DFT results

With DFT (r2SCAN), we obtain for CuAsTe in P-3m1 a formation energy per atom of 0.0 eV per atom.
With r²SCAN+D4, we obtain for CsSrCO3F in P-6m2 a formation energy per atom of -2.6 eV per atom.
With PET-OMat-S (machine-learned potential), we obtain for CaLaAgSeTe2 in Cmcm a formation energy per atom of -1.3 eV per atom.
With DFT (PBEsol), we obtain for Mg4TeO7 in R3 a formation energy per atom of -1.4 eV per atom.